{"compound": "monoclinic arsenic selenide", "system": "C_Se center, on the 4e site with 2 As neighbours at a mean 2.41 Å", "method": "r2SCAN+rVV10", "C–Se nearest-neighbour bond length for charge +2 [Å]": 1.98, "off-center distance of the C dopant, charge state +2 [Å]": 1.89}